Computed values

formula & symmetry & case & theory & result \\
\hline
CrCo$_2$ intermetallic & I4/mmm & - & MEAM (force field) & bulk modulus 194 GPa \\
copper tungsten sulfide CuWS$_4$ & P$\bar{1}$ & - & r2SCAN & density of states N(E) averaged over approximately E$_F$ ± 0.4 eV 0.403 states/eV per atom \\
GeTe & - & two-dimensional (2D) nanosheet & PBEsol & mean nearest-neighbour distance 2.701 angstrom; vertical height h between the lowest and highest atoms 3.039 angstrom; unit-cell parameter a 4.173 angstrom; lattice constant b 4.236 angstrom; avg. NN distance at the Te site (3 neighbors) 2.810 angstrom \\
niobium tungsten molybdenum sulfide NbWMo$_2$S$_8$ & Cm & - & GFN1-xTB (tight binding) & cell volume per atom 16.9 Å³/atom \\